Calculated properties

Compound, System, Functional, Remark, Result
bare (0001)-oriented titanium surface, "W atom (in Cl4W; bonded to 4 Cl, and to 5 Ti of the surface) of the adsorbed product of the step WCl5 → WCl4* + Cl*, adsorbed at a surface density of 0.84 × 10¹⁴ per cm²", PBEsol ΔSCF on r2SCAN+rVV10 geometries, "its lab check passed, but had no case like this; its calibration, in a metal, may not carry over; the product may have lower forms; less sure for a transition metal in a compound", "W 4f7/2 BE (vs. EF, one-point calibration to experiment) 31.28 eV"
bare (110)-oriented tungsten surface, "surface W atom (bonded to 10 W, and to N of the adsorbate; 0.1 Å above the adsorbate-free surface's top heavy atom; one of 2 alike) beside the adsorbed product of the step SiH3(NiPr2) → SiH3* + NiPr2*, adsorbed at a surface density of 0.88 × 10¹⁴ per cm²", r2SCAN ΔSCF on r2SCAN+rVV10 geometries, "its lab check passed, but had no case like this; the product may have lower forms", "W 4f7/2 BE (vs. EF, one-point calibration to experiment) 31.24 eV; XPS chemical shift of W 4f7/2 from the substrate component -0.15 eV; initial-state part of BE(W 4f7/2) − BE(substrate W 4f7/2) 0.00 eV; final-state component of the W 4f7/2 CLS (referenced to the substrate line) -0.15 eV"
W(110)/m-HfO2(010)/W(110) stack with 5.6 extra O atoms per nm², W atom (bonded to 10 W at 2.57 to 3.20 Å and 2 Hf at 3.22 to 3.56 Å; 2.0 Å from the defect's centre; in the electrode's outer plane) at an O vacancy (1.9 Å into the monoclinic HfO2(010) from the electrode's outer plane) in a stack, PBEsol ΔSCF on r2SCAN geometries, atoms' shifts narrowly missed their lab check; one small model of the interface, "Fermi-level-referenced W 4f7/2 binding energy (calibrated with one measured line) 30.74 eV; W 4f binding energy shift with respect to the average peak position within the electrode without the defect -0.40 eV; initial-state W 4f CLS vs. the mean electrode-interior line without the defect -0.29 eV; screening contribution to the W 4f binding-energy shift, referenced to the average inside the electrode of the defect-free stack -0.11 eV"